| compound | space group | system | method | remark | result |
|---|---|---|---|---|---|
| V2N | P-31m | Ti migration by the interstitial mechanism | r²SCAN | - | net atomic charge of Ti from Bader analysis, lowest-energy state 1.32 e; magnetic moment of the titanium atom in the minimum-energy configuration 0 Bohr magnetons; relaxation volume Ω_rel of the lowest-energy state 15.6 Å^3; d_min(Ti-N) in the lowest-energy configuration 2.02 Å |
| bare TiSi2 (001) substrate (C54 phase) | - | surface Ti atom (bonded to H and 8 Si; level with the adsorbate-free surface's top heavy atom) beside intact adsorbed SiH3Cl, at a coverage of 0.64/nm² | r²SCAN on r²SCAN+rVV10 geometries | the thin slab distorts; the surface is metastable, as it has a lower form; at best metastable, as a reacted form is lower | ground-state partial charge on Ti from Bader analysis 1.29 e; Bader charge of Ti with the core hole (hole charge included) 0.89 e |